First-principles data

At the r2SCAN meta-GGA level, Al2 Ga1 Hf3 Ir2 Ni1 [No. 38] shows a formation energy of -0.89 eV/atom.
According to r2SCAN meta-GGA, KAl(CO₃)(OH)₂ [No. 63] has an electron effective mass along b of 0.58 m0, an electron effective mass me* along the c direction of 0.58 m0 and an a-axis electron effective mass of 0.77 m0.